Within r2SCAN meta-GGA, neutral interstitial oxygen (O_i) in BiGd6O12 in R-3 (relative to the pure elements, supercell of 38 atoms) is found to have a formation energy of 0.80 eV. Within r2SCAN meta-GGA, manganese-site titanium (Ti_Mn) in Cu2InMnSe4 in I-42m (1 out of 4) is found to have a density of states within about 0.4 eV of the Fermi level of 0.337 states/eV per atom, a spin polarisation near the Fermi level of 54.83 %, a net spin moment of the cell of 13 μB and a largest spin moment on one atom of 4.296 μB.